Calculated properties

formula & symmetry & system & functional & remark & result & lab value \\
\hline
MnFeCo & P3m1 & - & MEAM (force field) & - & lowest optical-branch frequency at the BZ center (negative for an imaginary mode) 93.46 1/cm & - \\
Sc3In2N5 & C2/m & (100) surface, 13.8 Å film & PET-MAD-S 1.6 (machine-learned potential) & - & surface energy 2.62 J/m2 & - \\
MgGeN2 & P3m1 & (11-20) surface, 16.0 Å film & DFT (r2SCAN) & - & ionization energy 4.76 eV & - \\
PdTa$_{2}$Se$_{5}$ & - & Va$_{\mathrm{Pd}}^{×}$ center in a sheet, 32-atom cell & DFT-PBE & - & vacuum work function 5.10 eV & - \\
Mo$_{4}$SeS$_{3}$Te$_{4}$ & - & Va$_{\mathrm{Mo}}^{×}$ center (next to 3 S and 3 Te) in a sheet, 36-atom cell, from the pure elements & DFT (r2SCAN) & doubtful: it includes the strain energy of another functional's geometry & E$_{f}$ 4.92 eV & - \\
InGaPAs & P3m1 & - & hybrid DFT (HSE06) & - & calculated largest E$_{g}$ near the Fermi energy 0.691 eV; calculated ε(lowest unoccupied) − ε(highest occupied) 0.691 eV & - \\
WMoTe$_{4}$ & P$\bar{6}$m2 & H$_{\mathrm{i}}^{×}$ center, 24-atom cell, from the pure elements & DFT-PBEsol & doubtful: it includes the strain energy of another functional's geometry & E$_{f}$ 0.46 eV & - \\
δ-AuSn & P63/mmc & (10-10) surface, 7.5 Å film & DFT-PBEsol & - & vacuum work function 4.24 eV & - \\
SiSe$_{2}$ & Fdd2 & - & DFT-PBE & - & density ρ 3.255 g/cm3; average nearest-neighbor distance 2.307 Å; a-axis lattice constant 11.27 Å; b lattice parameter 23.48 Å; unit-cell edge length c 8.610 Å; average distance d$_{avg}$ from Si to the 4 nearest atoms 2.312 Å & SiSe2 (phase not stated): density 3.665 g/cm³ \\
K$_{5}$CuSb$_{2}$ & R$\bar{3}$m & Sn$_{\mathrm{Sb}}$ center, under +1.2% of biaxial strain in the (0001) plane (on the ordered crystal's own axes), 1 in 8 & PET-OMat-S (machine-learned potential) & - & ΔE$_{sub}$ 1.33 eV & - \\
Sn$_{3}$Si$_{2}$GeO$_{12}$ & P1 & - & DFT-PBE & - & mean atomic volume 16.1 Å^3/atom & - \\
SnIrO$_{4}$ & I4$_{1}$md & - & DFT-PBE & doubtful & electronic density of states near the Fermi level (within about 0.4 eV) 0.403 states/eV per atom & - \\
TiSnSe4 & P2/m & - & r2SCAN+rVV10 & doubtful: it includes the strain energy of another functional's geometry & ΔE$_{f}$ -0.80 eV/atom & - \\
Y$_{2}$O$_{3}$ & R$\bar{3}$c & (0001) surface plane, 15.2 Å film & DFT-PBE & - & calculated E$_{gap}$ 2.23 eV & bulk Y2O3 (cubic, Ia-3): band gap 5.6 eV \\
MoP & P63/mmc & - & DFT (LDA) & - & electronic density of states near the Fermi level (within about 0.2 eV) 0.433 states/eV per atom; mean Fermi speed 5.957 10⁵ m/s & - \\
Mg$_{3}$Cd & Pm$\bar{3}$m & - & PBE+D3(BJ) & doubtful: it includes the strain energy of another functional's geometry & ΔE$_{f}$ -0.07 eV/atom & Mg3Cd (DO19, P63/mmc): formation enthalpy -22.6 kJ/mol \\
InAl$_{6}$ & - & thin film exposing the (100) face, about 14 Å thick ({221} on the underlying cubic axes) & DFT-PBEsol & - & a-axis lattice constant 2.924 Å; b lattice parameter 8.939 Å; average nearest-neighbor distance 2.785 Å; geometric thickness (center to center of the outermost atoms) 13.46 Å & - \\
InGaSTe & Pmn2$_{1}$ & (100) surface plane, 4.1 Å film & DFT-PBEsol & - & ionization energy 5.37 eV & - \\
TaMoS4 & Pm & sheet, 2 layers & PBE+D3(BJ) & - & cleavage energy 0.63 J/m2 & - \\
SrPbTi$_{2}$O$_{6}$ & Pmm2 & O$_{\mathrm{i}}^{×}$ center, 30-atom cell, from the pure elements & DFT-PBE & - & E$_{f}$ 1.14 eV & - \\
Zn$_{2}$SeTe & P3m1 & (11$\bar{2}$0) surface plane, 4.2 Å film & DFT (LDA) & - & ionization energy 5.98 eV & - \\
rock-salt TiC & Fm$\bar{3}$m & P$_{\mathrm{C}}$ center, 1 in 16 & rSCAN & - & electronic density of states near the Fermi level (within about 0.4 eV) 0.164 states/eV per atom & - \\
CaCo$_{2}$As$_{2}$ & I4/mmm & (101) surface plane, 11.0 Å film & DFT-PBEsol & - & surface energy 1.22 J/m2 & - \\
Cd3STe2 & Cm & - & DFT-PBE & - & ΔE$_{f}$ -0.48 eV/atom & - \\